Simulation summary

* Sr2TiCoO6 in P4/mmm: CHGNet 0.3.0 (machine-learned potential) c11 166.6 GPa, c12 27.99 GPa, c13 75.37 GPa, c33 159.1 GPa, c44 62.80 GPa
* InAuO in P4/mmm: SevenNet-0 (machine-learned potential) (remark: doubtful: it relaxed to a cell whose proportions differ from the given one's by over 8%) c11 112.8 GPa, c12 119.2 GPa, c13 58.25 GPa, c33 141.2 GPa, c44 5.83 GPa
* SnSb2O6 in R3: r2SCAN+rVV10 c11 80.11 GPa, c12 73.75 GPa, c13 10.38 GPa, c33 161.2 GPa, c44 24.01 GPa
* Li1 O1 S1 Tl1 in No. 129: PBE+D3(BJ) (remark: doubtful: the cell is unstable against strain in DFT) c11 96.87 GPa, c12 57.17 GPa, c13 35.89 GPa, c33 71.79 GPa, c44 -111.2 GPa
* bcc magnesium: PET-OMat-S (machine-learned potential) c11 32.50 GPa, c12 35.84 GPa, c44 31.01 GPa
* Ga2 Ge1 O6 Zn1 in No. 187: MACE-MPA-0 (machine-learned potential) c11 212.4 GPa, c12 218.1 GPa, c13 52.50 GPa, c33 69.94 GPa, c44 43.14 GPa
* Cu1 F4 Sc1 in No. 166: PET-MAD-S 1.6+D3(BJ) (machine-learned potential) c11 167.1 GPa, c12 78.09 GPa, c13 64.34 GPa, c33 127.4 GPa, c44 -69.75 GPa
* Hf3Sn in Fm-3m: DFT (r2SCAN) (remark: doubtful: the cell is unstable against strain in DFT) c11 90.55 GPa, c12 128.4 GPa, c44 59.31 GPa
* Ca1 F4 Mg1 in No. 123: DFT (PBEsol) (remark: doubtful: the cell is unstable against strain in DFT) c11 147.9 GPa, c12 95.07 GPa, c13 45.62 GPa, c33 217.2 GPa, c44 -37.80 GPa
* As1 F1 H4 in No. 186: DFT (PBEsol) c11 2.01 GPa, c12 1.60 GPa, c13 1.79 GPa, c33 4.05 GPa, c44 0.73 GPa
* Br1 Cu1 Mg1 P1 in No. 123: PET-OMat-S (machine-learned potential) c11 63.13 GPa, c12 89.64 GPa, c13 42.32 GPa, c33 138.4 GPa, c44 30.00 GPa
* indium suboxide (In2O) in No. 224: MACE-MPA-0 (machine-learned potential) c11 40.23 GPa, c12 35.54 GPa, c44 -5.21 GPa
* Mg1 Se3 Te3 Zn5 in No. 156: PET-OMAD-S+D3(BJ) (machine-learned potential) c11 79.68 GPa, c12 48.50 GPa, c13 33.60 GPa, c33 107.4 GPa, c44 -42.94 GPa
* Sn in Pm-3m: GFN1-xTB (tight binding) c11 268.9 GPa, c12 0.56 GPa, c44 -5.10 GPa
* Au1 Hg3 in No. 221: revPBE+D3(BJ) (remark: doubtful: the cell is unstable against strain in DFT) c11 77.36 GPa, c12 64.28 GPa, c44 -16.79 GPa
* Ga3 Ir4 Zr1 in No. 229: PET-MAD-S 1.6 (machine-learned potential) c11 175.3 GPa, c12 216.3 GPa, c44 79.06 GPa
* Al1 V1 in No. 123: MACE-MPA-0 (machine-learned potential) c11 276.7 GPa, c12 36.24 GPa, c13 114.3 GPa, c33 280.3 GPa, c44 112.5 GPa
* indium (In) in No. 221: PET-OMat-S (machine-learned potential) c11 73.37 GPa, c12 4.42 GPa, c44 -8.37 GPa
* Ca2 P2 Pb1 in No. 115: DFT (PBE) (remark: doubtful: the cell is unstable against strain in DFT) c11 82.90 GPa, c12 30.15 GPa, c13 26.21 GPa, c33 84.79 GPa, c44 -15.90 GPa
* P1 Pb1 Sb1 Zn2 in No. 99: PET-OMAD-S (machine-learned potential) c11 57.24 GPa, c12 28.60 GPa, c13 40.84 GPa, c33 72.01 GPa, c44 -10.38 GPa
* RuCuGa6 in P-6m2: PET-OMat-S (machine-learned potential) c11 84.13 GPa, c12 131.2 GPa, c13 58.34 GPa, c33 125.8 GPa, c44 5.54 GPa
* tungsten (W) in No. 225: PW91 (remark: doubtful: the cell is unstable against strain in DFT) c11 83.82 GPa, c12 402.7 GPa, c44 -134.6 GPa
* lanthanum scandate (LaScO3) in No. 156: MACE-MPA-0 (machine-learned potential) c11 152.2 GPa, c12 132.9 GPa, c13 62.25 GPa, c33 118.0 GPa, c44 45.12 GPa
* Ca1 Cd1 F2 I2 in No. 166: PET-MAD-S 1.6+D3(BJ) (machine-learned potential) c11 29.55 GPa, c12 6.27 GPa, c13 5.69 GPa, c33 42.35 GPa, c44 -22.70 GPa